Computed values

crystal	case	method	remark	result
gas-phase protolysis Cu(Me-amd) + N2H4 → Cu(NH2NH) + HMe-amd	HMe-amd: N,N'-dimethylacetamidine, Me-amd: N,N'-dimethylacetamidinate	ωB97M-V//ωB97X-D3(BJ)	this method missed its lab check on activation energies; the saddle lies below the separated products	activation enthalpy at 298 K (from separated reactants, singlet path) -76.5 kJ/mol
the gas-phase protolysis TiF4 + N2H4 → Ti(NH2NH)F3 + HF	-	CCSD(T)//ωB97X-D3(BJ)	the same calculation in ωB97M-V missed its lab check on activation energies; the saddle lies below the separated products; its basis overbinds saddles with such heavy atoms, so the barrier is probably too low	activation enthalpy at 298 K (from separated reactants, singlet path) 22.4 kJ/mol
the gas-phase oxidative addition Rh(C2H4)2(acac) + HCl → RhH(C2H4)2(acac)Cl	acac: acetylacetonate	ωB97M-V//ωB97X-D3(BJ)	this method missed its lab check on activation energies	activation enthalpy at 298 K (from separated reactants, singlet path) 62.9 kJ/mol
gas-phase reaction TeH(hmds) → Te + SiMe3(NHSiMe3)	hmds: bis(trimethylsilyl)amido	PBE0-D3(BJ)	not checked against measurements; the products need a change of spin	activation enthalpy at 298 K (one step) 135.5 kJ/mol; activation entropy at 298 K and 1 bar (one step) -2 J/(mol K)
gas-phase reaction BBr$_3$ + HCOOH → BBr$_2$OCHO + HBr	-	r²SCAN-D4//ωB97X-D3(BJ)	the same calculation in ωB97M-V missed its lab check on activation energies; the saddle lies below the separated products	activation enthalpy at 298 K (from separated reactants, singlet path) -25.3 kJ/mol
the gas-phase reaction Sn(OEt)4 + NH3 → Sn(NH2)(OEt)3 + EtOH	-	PBE0-D3(BJ)	not checked against measurements; the saddle lies below the separated products; the barrier from the reactants' complex may be much higher	activation enthalpy at 298 K (one step, from separated reactants) -0.6 kJ/mol; activation entropy at 298 K and 1 bar (one step, from separated reactants) -163 J/(mol K)
gas-phase reaction Al(Me-amd)(CH3)2 → AlH(CH3)2 + CH3NC(CH3)NCH2	Me-amd: N,N'-dimethylacetamidinate	RPBE//ωB97M-V	the same calculation in ωB97M-V missed its lab check on main-group barriers; the saddle lies below the separated products; a bond opens before this saddle, over an unknown barrier	activation enthalpy at 298 K (one step) 184.6 kJ/mol
gas-phase reaction TiCl3(NMe2) → TiHCl3 + MeN=CH2	-	PBE0-D3(BJ)	not checked against measurements; the saddle lies below the separated products	activation enthalpy at 298 K (one step) 219.1 kJ/mol; activation entropy at 298 K and 1 bar (one step) -6 J/(mol K)